* tetragonal Zr8Fe3Ni (P422, #89): r2SCAN meta-GGA density of states within about 0.4 eV of the Fermi level 0.967 states/eV per atom
* orthorhombic Ti5Pd (Cmmm, #65): MACE-MPA-0 (machine-learned potential) volume 16.5 Å³/atom
* rhombohedral B4N2PAs (R3m, #160), uniaxially strained by +2.4% along [11-20], zero transverse strain: r2SCAN meta-GGA (remark: without LO-TO splitting) highest zone-center phonon frequency 1088 cm-1
* cubic RbCs2Bi (Fm-3m, #225): PET-OMAD-S (machine-learned potential) volume 47.8 Å³/atom
* Na2AuBr (Fm-3m): DFT (PBEsol) hole mass (harmonic mean over directions) 0.310 m_e, shear modulus (Hill average) 10.35 GPa, Young's modulus (Hill average) 27.23 GPa, elastic constant C11 55.46 GPa, elastic constant C12 9.27 GPa
* monoclinic Mg5HgO6 (C2/m, #12): DFT (PBEsol) hole mass (harmonic mean over directions) 1.147 m_e, shear modulus (Hill average) 79.78 GPa, Young's modulus (Hill average) 203.2 GPa, Poisson's ratio (Hill average) 0.274, longitudinal speed of sound in a polycrystal 6.748 km/s
* cubic MgScCuSn (F-43m, #216): SOGGA11 bulk modulus 62 GPa
* trigonal SrMg2N2 (P-3m1, #164), uniaxial strain ε = -0.75% along [1-100]: PET-OMat-S (machine-learned potential) volume 14.7 Å³/atom
* tetragonal HfTiN2O (I4mm, #107), ε_biax = -1.6% in the (110) plane: HSE06 hybrid DFT calculated band gap 1.98 eV
* orthorhombic HgZnCd2Te4 (Pmm2, #25): HSE06 hybrid DFT highest zone-centre vibration of the computed cell 169.3 cm⁻¹, energy of mixing from HgZn3Te4 and HgCd3Te4 in the Pmm2 structure 4.804 meV/atom
* tetragonal Ir2PdIn2Ga (I4mm, #107): PET-OMAD-S (machine-learned potential) bulk modulus 169 GPa
* ZrSc2Pt3Pd3In3 (Imm2), -2% biaxial strain in the (100) plane: r2SCAN meta-GGA lattice constant a 4.731 Å, lattice constant b 13.64 Å, lattice constant c 6.421 Å, density 11.46 g/cm³, mean distance to the nearest neighbour 2.771 Å, shortest distance from Pt to its first shell of neighbours 2.769 Å
* rhombohedral InAl3As2Sb2 (R3m, #160): HSE06 hybrid DFT calculated band gap 1.09 eV
* tetragonal TaNi2Al (P4/mmm, #123): DFT (PBEsol) (remark: without LO-TO splitting) highest zone-center phonon frequency 322 cm-1
* MgMoIr2 (P4/mmm): RPA@r2SCAN (remark: doubtful: it includes the strain energy of another functional's geometry) formation energy -0.33 eV/atom
* FeCo5 (P-62m): HSE06 hybrid DFT (remark: doubtful: the cell isn't fully relaxed) volume 11.9 Å³/atom